Simulation summary

rev-vdW-DF2 gives cyclo[C(C(C)(CH2))CCC(CH2)CHCH] adsorbate on the (10-15) surface of ruthenium (remark: this method missed its lab check) a formation energy (against CH4(g) and H2(g)) of 8.07 eV.

HISS gives N occupying the oxygen site in amorphous 1:1:2 In-Ga-Zn oxide (O site, pre-defect bonds 1.84/1.88 Å to Ga and 1.97 Å to Zn, EF = EC, vs. ½N2 and ½O2) (remark: a learned potential made the glass; not checked against measurements, and a related check on crystals missed; one site in one model; includes a lasting rearrangement of the glass) a formation energy (charge +1) of 5.29 eV.

RPBE//rev-vdW-DF2 predicts that cyclic CH2CHCHCHCHCH adsorbed on the Rh(111) surface (remark: the same calculation in rev-vdW-DF2 missed its lab check) has a formation energy (against CH4(g) and H2(g)) of 6.49 eV.

HSE06 (relaxed in HSE06) predicts that interstitial F in loosely packed, low-density amorphous InGaZnO4 (5.53 g/cm³) (fluoride site at q = -1, bond lengths F–Zn 2.02 Å and F–In 2.31 Å, EF at the CBM, referenced to ½F2) (remark: a learned potential made the glass; not checked against measurements; one site in one model) has a formation energy (charge -1) of -3.89 eV.

DFT (r2SCAN) gives an interstitial N2 in amorphous InGaZnO_x (In:Ga:Zn = 2:1:3) (at a site next to a void, relaxing in charge state 0 to molecular N2 with one N not bonded to any metal and the other bonded to Zn at 2.48 Å, Fermi level at the CBM, relative to N2 gas) (remark: a learned potential made the glass; not checked against measurements; without dispersion; one site in one model) a formation energy (charge 0) of 1.80 eV.

DFT (r2SCAN) predicts that an interstitial O2 molecule in amorphous In-Ga oxide (In:Ga = 1:2) (at a site beside a void where it rests at charge 0 as a triplet O2 molecule, with O bonded to no metal, and O bonded to no metal, Fermi level at the conduction band minimum, against O2 gas) (remark: a learned potential made the glass; not checked against measurements, and a related check on crystals missed; without dispersion; one site in one model) has a formation energy (charge 0) of 0.87 eV.

r2SCAN+rVV10//rev-vdW-DF2 gives Nb(CH3O) adsorbed on the Si-terminated NbSi2(10-12) surface (remark: the same calculation in rev-vdW-DF2 missed its lab check) a formation energy (against Nb(s), CH4(g), H2O(g) and H2(g)) of -0.62 eV.

RPBE//rev-vdW-DF2 predicts that CH2CH adsorbed on Sc/Si-terminated ScSi(010) (axes c < a < b) (remark: the same calculation in rev-vdW-DF2 missed its lab check) has a formation energy (against CH4(g) and H2(g)) of 2.48 eV.

RPBE//rev-vdW-DF2 gives CH3C(CH)OH on Al/Rh-terminated RhAl(110) (remark: the same calculation in rev-vdW-DF2 missed its lab check) a formation energy (against CH4(g), H2O(g) and H2(g)) of 4.07 eV.

rev-vdW-DF2 predicts that CH3CH2CH adsorbed on Mo(321) (remark: this method missed its lab check) has a formation energy (against CH4(g) and H2(g)) of 1.36 eV.

hybrid DFT (HSE06) predicts that interstitial O near the interface of amorphous HfO2 on amorphous InGaZn4O7 (4.3 Å into the amorphous HfO2 from interface 1, bonded to 2 Hf + 1 O at charge +2, bonded to 3 Hf at charge -2, Fermi level at the VBM of amorphous InGaZn4O7, against O2 molecules) (remark: one site in one model; not converged with the cell's size; not checked against measurements) has a formation energy (charge +2) of -1.76 eV, a formation energy (charge +1) of -1.01 eV, a formation energy (charge -1) of 2.74 eV and a formation energy (charge -2) of 4.23 eV.

HSE06 (relaxed in HSE06) predicts that interstitial O in amorphous Ga-Zn oxide (Ga:Zn = 1:1) (at a site where it rests at charge 0 as a peroxide ion, with O bonded to Zn at 2.10 Å, Ga at 2.25 Å, Ga at 2.27 Å, Zn at 2.34 Å, and O bonded to Zn at 1.98 Å, Zn at 2.06 Å, Zn at 2.06 Å, Fermi level at the conduction band minimum, against ½O2) (remark: a learned potential made the glass; not checked against measurements, and a related check on crystals missed; one site in one model) has a formation energy (charge 0) of 1.24 eV and a formation energy (charge -2) of -1.78 eV.

HISS gives interstitial carbon near the 4H-SiC(1-100)/SiO2 interface (0.9 Å into the 4H-SiC from interface 1, bonded to 3 C at charge +2, bonded to 3 C + 1 Si at charge -4, Fermi level at the VBM of 4H-SiC, against graphite) (remark: one site in one model; includes a wider rearrangement of the stack; the defect moves or rebonds away from this site; not converged with the cell's size; an unsure charge correction; not checked against measurements) a formation energy (charge -2) of 8.91 eV, a formation energy (charge -3) of 11.96 eV and a formation energy (charge -4) of 15.55 eV.

r2SCAN+rVV10//rev-vdW-DF2 gives TiI on Si-terminated TiSi(210) (b < c < a setting) (remark: the same calculation in rev-vdW-DF2 missed its lab check) a formation energy (against Ti(s), HI(g) and H2(g)) of -1.77 eV.

hybrid DFT (HSE06) predicts that O-site N in amorphous In-Zn mixed oxide ([In]:[Zn] = 1:5) (O site, host d(O–Zn) = 2.02, 2.04, 2.05 Å and d(O–In) = 2.30 Å, EF = E_CBM, μ = ½E(N2) and ½E(O2)) (remark: a learned potential made the glass; not checked against measurements, and a related check on crystals missed; one site in one model) has a formation energy (charge +1) of 4.88 eV and a formation energy (charge -1) of 3.80 eV.

r2SCAN+rVV10//rev-vdW-DF2 gives CH2OH adsorbed on the TiSi2 (131) facet terminated by silicon and titanium (C54 structure, a axis shortest, c axis longest) (remark: the same calculation in rev-vdW-DF2 missed its lab check) a formation energy (against CH4(g), H2O(g) and H2(g)) of 0.47 eV.

HISS gives interstitial F in non-crystalline In-Zn oxide of metal ratio In:Zn = 1:2 (site occupied as fluoride at defect charge -1, F lying 2.13 and 2.14 Å from two Zn cations and 2.49 Å from one In, electron chemical potential at the CBM, ½F2 reference state) (remark: a learned potential made the glass; not checked against measurements; one site in one model) a formation energy (charge -1) of -3.95 eV.

HISS gives an O vacancy near the interface of amorphous Al2O3 on amorphous SiO2 (3.1 Å into the amorphous SiO2 from interface 1, at a site bonded to 2 Si, Fermi level at the VBM of amorphous Al2O3, against O2 molecules) (remark: one site in one model; includes a wider rearrangement of the stack; not checked against measurements) a formation energy (charge +2) of 0.39 eV and a formation energy (charge +1) of 3.61 eV.

r2SCAN+rVV10//rev-vdW-DF2 predicts that adsorbed C2 on ε-TaN(10-11) (N termination) (remark: the same calculation in rev-vdW-DF2 missed its lab check) has a formation energy (against CH4(g) and H2(g)) of 2.63 eV.

rev-vdW-DF2 predicts that Cu(CH3N(CH3)CH2C(CH3)O) adsorbed on Al-terminated θ-CuAl2(001) (remark: this method missed its lab check) has a formation energy (against Cu(s), CH4(g), H2O(g), NH3(g) and H2(g)) of 3.24 eV.

rev-vdW-DF2 predicts that CH2CCHC on Ni/Si-terminated NiSi(111) (remark: this method missed its lab check) has a formation energy (against CH4(g) and H2(g)) of 4.54 eV.

hybrid DFT (HSE06) predicts that amorphous In2O3 with one added water molecule (intact or forming two hydroxyl groups) (at a site beside a void where it rests at charge 0 as two hydroxyls, with O bonded to In at 2.14 Å, In at 2.21 Å, In at 2.64 Å, and O bonded to In at 2.25 Å, In at 2.29 Å, In at 2.30 Å, Fermi level at the conduction band minimum, against water vapour) (remark: a learned potential made the glass; not checked against measurements, and a related check on crystals missed; without dispersion; one site in one model; includes a lasting rearrangement of the glass) has a formation energy (charge 0) of -1.35 eV.

r2SCAN+rVV10//rev-vdW-DF2 predicts that CH3CH(CH2)CH3* on γ-TiAl(110) with Al termination (remark: the same calculation in rev-vdW-DF2 missed its lab check; the slab's lower magnetic state isn't used) has a formation energy (against CH4(g) and H2(g)) of 2.71 eV.

RPBE//rev-vdW-DF2 predicts that MoF2 adsorbed on Si-terminated tetragonal MoSi2(112) (remark: the same calculation in rev-vdW-DF2 missed its lab check; the surface itself rearranges; some starts fell apart, so it may be short-lived) has a formation energy (against Mo(s), HF(g) and H2(g)) of -0.28 eV.